Calculated properties

formula	space group	functional	result
ordered W0.5Mo0.5N	P-3m1, no. 164	PET-OMat-S (machine-learned potential)	Voigt–Reuss–Hill shear modulus 222.2 GPa; Hill-averaged Young's modulus 550.5 GPa; C11 569.4 GPa; C12 225.0 GPa; C13 212.5 GPa; C33 736.8 GPa
FeNiB	Ima2	PET-OMat-S (machine-learned potential)	Voigt–Reuss–Hill shear modulus 95.06 GPa; Hill-averaged Young's modulus 251.8 GPa; Poisson's ratio (Voigt–Reuss–Hill average) 0.325; longitudinal acoustic velocity (polycrystalline average) 6.858 km s⁻¹; v_t (polycrystal) 3.495 km s⁻¹; Debye temperature from elastic constants 562.3 K
LaLuO3 (lanthanum lutetium oxide)	C2/m, no. 12	MACE-MPA-0 (machine-learned potential)	Voigt–Reuss–Hill shear modulus 34.25 GPa; Hill-averaged Young's modulus 93.74 GPa
AlFeLa2O6	P4/mmm, no. 123	SevenNet-0 (machine-learned potential)	Voigt–Reuss–Hill shear modulus 92.01 GPa; Hill-averaged Young's modulus 235.3 GPa; C11 299.1 GPa; C12 110.0 GPa; C13 118.3 GPa; C33 304.9 GPa